orthorhombic GeLi5N3 (Imm2) was studied in r2SCAN, where its mass per unit volume equals 3.07 g/cm^3 and its cohesion energy equals 3.51 eV atom⁻¹. In the lab, GeLi5N3 (cubic, Ia-3) shows a density of 2.95 g/cm³. Within DD-RSH-CAM with spin-orbit coupling, monoclinic Cl2InTl (P2_1/m) is found to have a calculated band gap Eg of 2.4 eV.